DFT results

Calculations on a hydroxyl's O at an O vacancy holding two H (charge +2) in a-In-Zn-O (cation ratio In:Zn = 1:5) with r²SCAN ΔSCF (remark: a learned potential made the glass; some sites include a lasting rearrangement of the glass) yield a scatter (1σ) of the core-level O 1s binding-energy shift (over 6 sites) of 0.49 eV.